Simulation summary

compound  symmetry  case  method  remark  energy of substitution [eV]
stannite SnZnAg2S4  -  Pt dopant on an Ag site (Pt_Ag), 1 in 8  HSE06  doubtful: it includes the strain energy of another functional's geometry  1.69
IrBaO5  #2  Ru dopant on an Ir site (Ru_Ir), 1 in 4  vdW-DF2  doubtful: it includes the strain energy of another functional's geometry  -1.27
delafossite InCuO2  #166  Se dopant on an O site (Se_O), 1 in 14  LDA  doubtful: it includes the strain energy of another functional's geometry  3.49
Cu2ZnSnS4  I-4  Y substituting for Sn, 1 in 4  rev-vdW-DF2  doubtful: it includes the strain energy of another functional's geometry  -2.95
UReB3  P63/mmc  Y substituting for U, 1 in 6  PBEsol  -  0.19
Sc4InS2  P21/m  Se substituting for S, 1 in 8  PBEsol  -  0.89
Y2NiGe6  Pm  Zr substituting for Y (10-fold site), 1 in 8  r2SCAN  -  0.64
CdGePAs  C2  Al substituting for Ge, 1 in 10  LDA  doubtful: it includes the strain energy of another functional's geometry  -0.48
Pa3As4  I-43d  Sb substituting for As, 1 in 16  r2SCAN  -  1.26
Zn2Pd8Se  #123  P dopant on a Se site (P_Se), 1 in 4  PET-OMat-S (machine-learned potential)  -  -1.16
Zn2NiSc3  #12  Pd dopant on a Ni site (Pd_Ni), 1 in 4  HSE06  -  -1.16
AlYGe  #139  La dopant on an Y site (La_Y), 1 in 10  r2SCAN  -  0.28